First-principles data

When a Ti dopant on a Si site neighboring a vacant Si site (Ti_{Si}–Va_{Si}) in 4H-SiC [P6_3mc, #186] (4H polytype, charge -3, spin 1/2, on the hexagonal site of Si and the quasi-cubic site of Si, about C1 symmetry, nucleus: C with 4 Si at 1.88 to 1.91 Å, 2.92 Å from the atom with the most spin) is calculated with HSE06, the isotropic ¹³C hyperfine coupling a is 18.1 MHz, the axial ¹³C hyperfine coupling b (A∥ = a + 2b) is 3.62 MHz, the net spin on the atom (in its Voronoi cell) is 0.034 electrons, the net s spin on the atom (in its PAW sphere) is 0.003 electrons and the net p spin on the atom (in its PAW sphere) is 0.018 electrons.